Calculations on TlInAl2Po4 (I422) with hybrid DFT (HSE06) yield a theoretical energy gap of 0.26 eV.

Calculations on Ga-site In (In_Ga) in NiGaSn (F-43m) (site fraction 1/8) with optB86b-vdW yield a mean density of states in a window of roughly ±0.4 eV centred on EF of 0.371 states/eV per atom.

Calculations on In4GaAs4Sb (Imm2) with r2SCAN+D3(BJ) yield a volume of 28.1 Å³ per atom.

With DFT-PBEsol, we obtain for Ni substituting for Zn (next to 1 W, 5 Zn and 8 Zr) in Zr4WZn3 (P4/mmm) (1 in 12) a mean density of states in a window of roughly ±0.4 eV centred on EF of 0.750 states/eV per atom.

With rVV10, we obtain for S-site O (O_S) (site 2 of 5) in Hf4S5Se2Te (Cm) (site fraction 1/20) (remark: doubtful: the average over energy may be far from the value at the Fermi level itself, and can even change the other way) a mean density of states in a window of roughly ±0.4 eV centred on EF of 0.179 states/eV per atom.

With PET-MAD-S 1.6 (machine-learned potential), we obtain for BaSr3Au4Sn2 (C2) a polycrystalline transverse sound velocity of 1.484 km/s and an elastic Debye temperature θD of 162.8 K.

Calculations on a neutral N interstitial in Ca2PtNi3 (R-3m) (24-atom cell, from the pure elements) with DFT (LDA) (remark: doubtful: it includes the strain energy of another functional's geometry) yield a defect formation energy of -1.47 eV.

With DFT-PBEsol, we obtain for Zr substituting for Ta in Mg2TaN3 (C2/m) (1 in 6) an energy of substitution of 0.67 eV.